First-principles data

1. hexagonal La2O3 (P-3m1), substitutional germanium on the lanthanum site (GeLa), charge 0, spin 1/2, about C3v symmetry, nucleus: La with 7 O at 2.38 to 2.76 Å, 5.22 Å from the atom with the most spin, mean of 3 alike: HSE06 (remark: this charge is never the stable one; the isotropic part lacks core polarization) principal ¹³⁹La hyperfine value (smallest in size) 8.06 MHz, principal ¹³⁹La hyperfine value (middle in size) 8.12 MHz, principal ¹³⁹La hyperfine value (largest in size) 8.61 MHz